| crystal | symmetry | case | functional | work function [eV] |
|---|---|---|---|---|
| trigonal InAg$_{6}$Ba$_{2}$ | No. 164 | (10-10) surface, thickness t = 10.9 Å | r²SCAN | 2.29 |
| orthorhombic Pd$_{2}$SrSb | No. 62 | (100) surface, thickness t = 3.9 Å | PBEsol | 3.50 |
| trigonal Sn$_{2}$HfSc$_{3}$C$_{2}$ | No. 156 | (11-20) surface, thickness t = 5.0 Å | optB88-vdW | 3.13 |
| tetragonal NiCr$_{4}$V$_{5}$ | No. 123 | (110) surface, thickness t = 6.1 Å | BLYP | 4.05 |
| WTa$_{3}$Se$_{8}$ | - | 2D sheet | HSE06 | 5.52 |
| tetragonal Cu$_{2}$NiMo | No. 99 | (110) surface, thickness t = 5.5 Å | r²SCAN | 4.45 |
| monoclinic Nb$_{2}$TaV$_{2}$C$_{5}$ | No. 12 | (100) surface, thickness t = 13.3 Å | PBEsol | 4.10 |
| cubic ZnIrCrTi | No. 216 | (110) surface, thickness t = 8.5 Å | PBEsol | 4.68 |
| monoclinic Sn$_{2}$Au | No. 15 | (001) surface, thickness t = 4.3 Å | r2SCAN+SOC | 4.25 |
| monoclinic Ni$_{8}$Ir$_{2}$Fe | No. 12 | (100) surface, thickness t = 12.3 Å | BLYP | 3.94 |
| hexagonal Ta$_{3}$AsP$_{2}$ | No. 187 | (11-20) surface, thickness t = 8.3 Å | HISS | 4.30 |
| Mg4PdAu2 | R-3m | (0001) surface, 7.3 Å film | r2SCAN+SOC | 3.42 |